DFT results

amorphous In-Ga-Zn oxide (In:Ga:Zn = 5:1:3), In atom (with a share of the trapped electrons; neighbours O at 2.12, 2.15, 2.17 and 2.21 Å; nearest metal In at 2.91 Å; 3.73 Å from the defect) at an O vacancy holding one H (charge -1; as H on metal; the missing O was bonded to 2 In and 2 Zn; nearest metals Zn at 1.7 Å, Zn at 2.0 Å, In at 2.3 Å, In at 2.4 Å and Ga at 3.5 Å) by r2SCAN (remark: a learned potential made the glass; it may ionize in a larger cell; metals trap two of the electrons, and in HSE06 such forms are almost never as stable as charge +1) -> gain of s electrons in the atom's sphere (relative to the same atom without the defect) 0.08
amorphous gallium zinc oxide with an atomic Ga:Zn ratio of 1:1, Ga atom (with a share of the trapped electrons; neighbours O at 1.89, 1.89 and 1.90 Å; nearest metal Zn at 2.51 Å; 3.22 Å from the defect) at interstitial H (charge -1; as a hydroxyl; nearest metals Zn at 2.5 Å, Ga at 2.5 Å, Zn at 2.5 Å, Ga at 2.6 Å and Ga at 3.0 Å) by r2SCAN (remark: a learned potential made the glass; metals trap two of the electrons; includes a lasting rearrangement of the glass) -> gain of s electrons in the atom's sphere (relative to the same atom without the defect) 0.06
amorphous multicomponent oxide with In, Ga and Zn cations in a mole ratio of 2:3:1, Ga atom (with a share of the trapped electrons; neighbours O at 1.89, 1.91 and 2.01 Å; nearest metal Ga at 2.60 Å; 1.58 Å from the defect) at an O vacancy with one H 2.1 Å away (charge -1; as H on metal; the missing O was bonded to 1 In and 2 Ga; the metals nearest to the vacant site are Ga at 1.6 Å, Ga at 1.6 Å, In at 2.3 Å, Ga at 3.5 Å and Ga at 3.8 Å) by r2SCAN (remark: a learned potential made the glass; metals trap two of the electrons, and in HSE06 such forms are almost never as stable as charge +1) -> gain of s electrons in the atom's sphere (relative to the same atom without the defect) 0.10
amorphous indium gallium oxide with an atomic In:Ga ratio of 1:2, Ga atom (with a share of the trapped electrons; neighbours O at 1.82, 1.98 and 1.99 Å; nearest metal Ga at 2.42 Å; 1.44 Å from the defect) at an O vacancy (charge 0; the missing O was bonded to 3 Ga; nearest metals Ga at 1.4 Å, Ga at 1.6 Å, Ga at 2.3 Å, In at 3.2 Å and In at 3.7 Å) by r2SCAN (remark: a learned potential made the glass; includes a lasting rearrangement of the glass) -> gain of s electrons in the atom's sphere (relative to the same atom without the defect) 0.10
amorphous Ga-Zn oxide (Ga:Zn = 5:1), Ga atom (with a share of the trapped electrons; neighbours O at 1.87, 1.99 and 2.01 Å; nearest metal Ga at 2.53 Å; 1.18 Å from the defect) at an O vacancy with one H 2.0 Å away (charge -1; as H on metal; the missing O was bonded to 3 Ga; the metals nearest to the vacant site are Ga at 1.2 Å, Ga at 1.5 Å, Ga at 2.9 Å, Ga at 3.3 Å and Ga at 3.5 Å) by r2SCAN (remark: a learned potential made the glass; metals trap two of the electrons; includes a lasting rearrangement of the glass) -> gain of s electrons in the atom's sphere (relative to the same atom without the defect) 0.11
amorphous multicomponent oxide with In, Ga and Zn cations in a mole ratio of 1:3:2, In atom (with a share of the trapped electrons; neighbours O at 2.08, 2.16, 2.24 and 2.33 Å; nearest metal In at 2.91 Å; 1.9 Å from the defect) at an O vacancy with one H 2.5 Å away (charge -1; as H on metal; the missing O was bonded to 2 In, 1 Ga and 1 Zn; the metals nearest to the vacant site are In at 1.8 Å, In at 1.9 Å, Ga at 2.3 Å, Zn at 2.5 Å and Zn at 3.7 Å) by r2SCAN (remark: a learned potential made the glass; metals trap two of the electrons, and in HSE06 such forms are almost never as stable as charge +1) -> gain of s electrons in the atom's sphere (relative to the same atom without the defect) 0.07
amorphous multicomponent oxide with In, Ga and Zn cations in a mole ratio of 10:1:1, In atom (with a share of the trapped electrons; neighbours O at 2.08, 2.11, 2.14 and 2.30 Å; nearest metal In at 2.86 Å; 1.54 Å from the defect) at an O vacancy (charge 0; the missing O was bonded to 4 In; nearest metals In at 1.5 Å, In at 1.9 Å, In at 2.4 Å, In at 2.6 Å and In at 3.7 Å) by r2SCAN (remark: a learned potential made the glass; includes a lasting rearrangement of the glass) -> gain of s electrons in the atom's sphere (relative to the same atom without the defect) 0.09
amorphous multicomponent oxide with In, Ga and Zn cations in a mole ratio of 3:2:1, In atom (with a share of the trapped electrons; neighbours O at 2.12, 2.20, 2.21 and 2.34 Å; nearest metal Ga at 2.69 Å; 4.77 Å from the defect) at interstitial H (charge -1; as a hydroxyl; nearest metals Ga at 2.3 Å, In at 2.5 Å, Ga at 2.5 Å, In at 2.6 Å and In at 2.9 Å) by r2SCAN (remark: a learned potential made the glass; metals trap two of the electrons, and in HSE06 such forms are almost never as stable as charge +1; includes a lasting rearrangement of the glass) -> gain of s electrons in the atom's sphere (relative to the same atom without the defect) 0.10
amorphous Ga-Zn oxide (Ga:Zn = 1:2), Ga atom (with a share of the trapped electrons; neighbours O at 1.88, 2.06, 2.07 and 2.12 Å; nearest metal Zn at 2.47 Å; 1.58 Å from the defect) at an O vacancy (charge 0; the missing O was bonded to 1 Ga and 2 Zn; nearest metals Zn at 1.3 Å, Ga at 1.6 Å, Zn at 2.2 Å, Zn at 3.4 Å and Ga at 3.4 Å) by r2SCAN (remark: a learned potential made the glass) -> gain of s electrons in the atom's sphere (relative to the same atom without the defect) 0.09
amorphous multicomponent oxide with In, Ga and Zn cations in a mole ratio of 3:1:2, In atom (with a share of the trapped electrons; neighbours O at 2.15, 2.17, 2.23 and 2.23 Å; nearest metal In at 2.78 Å; 4.21 Å from the defect) at interstitial H (charge -1; as a hydroxyl; nearest metals Ga at 2.3 Å, Zn at 2.5 Å, In at 2.6 Å, In at 2.8 Å and Zn at 2.8 Å) by r2SCAN (remark: a learned potential made the glass; it may ionize in a larger cell; metals trap two of the electrons, and in HSE06 such forms are almost never as stable as charge +1) -> gain of s electrons in the atom's sphere (relative to the same atom without the defect) 0.14
amorphous indium gallium oxide with an atomic In:Ga ratio of 1:1, Ga atom (with a share of the trapped electrons; neighbours O at 1.89 and 2.03 Å; H at 1.70 Å; nearest metal In at 2.64 Å; 1.53 Å from the defect) at an O vacancy holding one H (charge -1; as H on metal; the missing O was bonded to 3 In and 1 Ga; nearest metals Ga at 1.5 Å, In at 2.4 Å, In at 2.4 Å, In at 2.5 Å and Ga at 3.6 Å) by r2SCAN (remark: a learned potential made the glass; it may ionize in a larger cell; metals trap two of the electrons, and in HSE06 such forms are almost never as stable as charge +1) -> gain of s electrons in the atom's sphere (relative to the same atom without the defect) 0.15